Simulation summary

Compound; System; Functional; Remark; C 1s binding energy (referenced to the vacuum level of the adsorbate-free surface, calibrated to one measured line) [eV]
α-cristobalite SiO₂(101) with 4.9 Q³ silanols/nm²; "C atom (bonded to H, 2 C and La; one of 15 alike) of intact adsorbed LaCp3, coverage 0.61 per nm²"; r2SCAN ΔSCF on r2SCAN+rVV10 geometries; "its lab check passed, but had no case like this; less sure, as electrons probably drifted into a level that the hole pulls down"; 289.11